{"compound": "MgF2(100) with a SrZrN2(10-14) overlayer", "method": "r²SCAN+rVV10 with HSE06 band edges", "valence band offset E_v(SrZrN2) − E_v(MgF2) [eV]": 6.91, "conduction band offset E_c(SrZrN2) − E_c(MgF2) [eV]": -1.57}
{"compound": "trigonal Cr2Mn3Ga", "space_group": "P-3m1", "system": "spin polarization neglected", "method": "r2SCAN", "average volume per atom [Å³/atom]": 11.2}
{"compound": "YMg(100) on top of Ga2AsP(100) [zincblende (110)], coincidence cell 3", "method": "r²SCAN+rVV10", "remark": "this method failed a lab check: work of separation", "interfacial work of separation [J/m²]": 2.57}
{"compound": "Pt/SiGe(110)", "method": "r²SCAN with HSE06 band edges", "Schottky barrier to the conduction band [eV]": 0.934, "Schottky barrier to the valence band [eV]": 0.100}
{"compound": "MgGeP2(001) on top of Ge(110), coincidence cell 2", "method": "r²SCAN+rVV10", "interfacial work of separation [J/m²]": 1.65, "shortest interfacial contact distance [angstrom]": 2.40, "interface dipole [eV]": -0.220}
{"compound": "BaGeF6(10-10) with a BaS(100) overlayer", "method": "r²SCAN+rVV10 with HSE06 band edges", "valence band offset E_v(BaS) − E_v(BaGeF6) [eV]": 5.52, "conduction band offset E_c(BaS) − E_c(BaGeF6) [eV]": 0.0262}
{"compound": "ZnF2(110) on top of InSb(110)", "method": "r²SCAN+rVV10", "interfacial work of separation [J/m²]": 0.734, "shortest interfacial contact distance [angstrom]": 2.27, "interface dipole [eV]": 1.14}
{"compound": "SiO2(101) [I-42d] on top of hexagonal CdSe(10-10), coincidence cell 2", "method": "r²SCAN+rVV10", "interfacial work of separation [J/m²]": 0.0836, "shortest interfacial contact distance [angstrom]": 2.11, "interface dipole [eV]": 0.481}
{"compound": "YGa2(0001) on top of TiC(100)", "method": "r²SCAN+rVV10", "interfacial work of separation [J/m²]": 2.26, "shortest interfacial contact distance [angstrom]": 2.47, "work function difference (YGa2 minus TiC) [eV]": -1.14}
{"compound": "SrPd5(0001) on top of Ta2O5(100)", "method": "r²SCAN+rVV10", "shortest interfacial contact distance [angstrom]": 2.12, "interface dipole [eV]": -0.814}
{"compound": "V(110) on top of Cu2O(110)", "method": "r²SCAN+rVV10", "shortest interfacial contact distance [angstrom]": 1.85, "interface dipole [eV]": 0.445}
{"compound": "CaMoO4(112) on top of YCuS2(100), coincidence cell 2", "method": "r²SCAN+rVV10", "interfacial work of separation [J/m²]": 0.818, "shortest interfacial contact distance [angstrom]": 2.14, "interface dipole [eV]": -0.595}
{"compound": "Pd2B(101) on top of Sb2Te3(0001)", "method": "r²SCAN+rVV10", "shortest interfacial contact distance [angstrom]": 2.58, "interface dipole [eV]": 0.589}
{"compound": "CdO(100) on top of SnO2(100), coincidence cell 3", "method": "r²SCAN+rVV10", "interfacial work of separation [J/m²]": 1.26, "shortest interfacial contact distance [angstrom]": 2.10, "interface dipole [eV]": -2.09}
{"compound": "GaN with a Si0.6Ga0.4O1.8 overlayer", "method": "r2SCAN", "remark": "a learned potential made the glass", "density of the dielectric [g/cm3]": 2.98, "ε_inf (insulator)": 2.41}
{"compound": "R-3m RbSmSe2(10-14) on Fm-3m MgO(100)", "method": "r²SCAN+rVV10 with HSE06 band edges", "remark": "4f levels left out", "valence band offset E_v(RbSmSe2) − E_v(MgO) [eV]": 1.86, "conduction band offset E_c(RbSmSe2) − E_c(MgO) [eV]": -2.32}
{"compound": "P63/mcm Ti5Si3(10-10) on Cmc21 Si2N2O(110)", "method": "r²SCAN+rVV10", "shortest interfacial contact distance [angstrom]": 2.12, "interface dipole [eV]": -0.537}
{"compound": "α-W(110) on top of Ru5Si3(010)", "method": "r²SCAN+rVV10", "interfacial work of separation [J/m²]": 5.11, "shortest interfacial contact distance [angstrom]": 2.44, "work function difference (W minus Ru5Si3) [eV]": 0.329}
{"compound": "KYS2(10-14) on top of GaAs(110)", "method": "r²SCAN+rVV10", "interfacial work of separation [J/m²]": 0.528, "shortest interfacial contact distance [angstrom]": 2.43, "interface dipole [eV]": -1.36}
{"compound": "RbCaF3(110) covered by YCu5(0001)", "method": "r²SCAN+rVV10 with HSE06 band edges", "remark": "this method failed a lab check: a barrier's change between two metals on one substrate", "Schottky barrier to the conduction band [eV]": 2.38, "Schottky barrier to the valence band [eV]": 6.33}
{"compound": "cubic NbN(100) on top of InGaAs2(100) [zincblende (110)]", "method": "r²SCAN+rVV10", "remark": "this method failed a lab check: work of separation", "interfacial work of separation [J/m²]": 1.07}
{"compound": "Rh(111) on top of PbF2(110) (fluorite structure)", "method": "r²SCAN+rVV10 with HSE06 band edges", "Schottky barrier to the conduction band [eV]": 2.75}
{"compound": "I4/mmm In(110) on F-43m GaP(100)", "experiment": "In on GaP: Schottky barrier for holes = 1.04 eV ((110) face, laterally homogeneous, image-force corrected, I/V)", "method": "r²SCAN+rVV10 with HSE06 band edges", "remark": "this method failed a lab check: a barrier's change between two metals on one substrate", "Schottky barrier to the conduction band [eV]": 1.50, "Schottky barrier to the valence band [eV]": 0.714}
{"compound": "RbTmO2(0001) on top of InBr(010)", "method": "r²SCAN+rVV10", "interfacial work of separation [J/m²]": 0.198, "shortest interfacial contact distance [angstrom]": 3.62, "interface dipole [eV]": -1.84}